First-principles data

CaPtPdAl2 (P4/nmm), neutral Al vacancy (5-fold site), 30-atom cell, from the pure elements
functional: r2SCAN+SOC
remark: doubtful: it includes the strain energy of another functional's geometry
energy of formation: 1.92 eV

(101) La4YSn3 surface (#140), 13.9 Å film
functional: HISS
DOS near E_F (about ±0.2 eV): 0.811 states/eV per atom

Ti4SnSiN2 (#187), neutral Sn(Ti) (site 2 of 2), 32-atom cell, from the pure elements
functional: optPBE-vdW
remark: doubtful: it includes the strain energy of another functional's geometry
energy of formation: 5.58 eV

Na3YCl6 (#148)
functional: HSE
E_form: -2.16 eV atom⁻¹